Computed values

| compound | system | method | remark | segregation energy from a substitutional site in bulk Mo (negative if bound) [eV] |
|---|---|---|---|---|
| W-doped Σ3(110) twist grain boundary in bcc molybdenum | Mo-site substitution at the site of greatest compression, GB area per solute 0.84 nm² | r²SCAN | this method missed its lab check | 0.01 |